Calculated properties

amorphous In-Ga oxide (In:Ga = 1:2), 24 In atoms, defect-free, quenched sample 1 / r2SCAN (remark: not checked against measurements; a learned potential made the glass) / mean initial-state In 1s binding-energy shift (of the 10 bonded to 5 O, relative to the mean of all) 0.03 eV / mean initial-state In 1s binding-energy shift (of the 11 bonded to 6 O, relative to the mean of all) -0.09 eV
amorphous phase of In-Ga-Zn-O with 1:3:6 cation stoichiometry, 7 In atoms, defect-free, quenched sample 1 / r2SCAN (remark: not checked against measurements; a learned potential made the glass) / mean initial-state In 1s binding-energy shift (of the 3 bonded to 5 O, relative to the mean of all) -0.08 eV / mean initial-state In 1s binding-energy shift (of the 3 bonded to 6 O, relative to the mean of all) -0.07 eV
amorphous phase of In-Ga-Zn-O with 1:4:1 cation stoichiometry, 12 In atoms, defect-free, quenched sample 2 / r2SCAN (remark: not checked against measurements; a learned potential made the glass) / mean initial-state In 1s binding-energy shift (of the 7 bonded to 5 O, relative to the mean of all) 0.08 eV / mean initial-state In 1s binding-energy shift (of the 4 bonded to 6 O, relative to the mean of all) -0.26 eV
amorphous phase of In-Ga-Zn-O with 2:1:2 cation stoichiometry, 28 In atoms, defect-free, quenched sample 1 / r2SCAN (remark: not checked against measurements; a learned potential made the glass) / mean initial-state In 1s binding-energy shift (of the 16 bonded to 5 O, relative to the mean of all) 0.01 eV / mean initial-state In 1s binding-energy shift (of the 9 bonded to 6 O, relative to the mean of all) -0.02 eV